{"formula": "low-density amorphous InGaZnO4 (5.24 g/cm³)", "case": "O atom (neighbours Zn at 2.07 Å (which has 4 O), Zn at 2.07 Å (4 O), In at 2.09 Å (4 O), In at 2.21 Å (5 O); 2.73 Å from the defect) at an O vacancy (charge +2; the missing O was bonded to 2 In, 1 Ga and 1 Zn; nearest metals Zn at 1.9 Å, Ga at 2.0 Å, In at 2.3 Å, In at 3.1 Å and In at 3.6 Å), broadened by 1 eV, energy scale aligned to the experimental peak of ZnO", "xc": "LAK with a full core hole on r2SCAN geometries", "remark": "such values missed their lab check; a learned potential made the glass; includes a lasting rearrangement of the glass", "onset of the O K-edge absorption (where the cross-section reaches 0.25 Mb) [eV]": 531.24, "centroid of the O K-edge absorption (over 528 to 548 eV) [eV]": 538.53, "peak energy of the O K-edge absorption (1st of 4 peaks) [eV]": 533.2, "peak energy of the O K-edge absorption (2nd of 4 peaks) [eV]": 539.7, "peak energy of the O K-edge absorption (3rd of 4 peaks) [eV]": 542.3, "peak energy of the O K-edge absorption (4th of 4 peaks) [eV]": 545.7}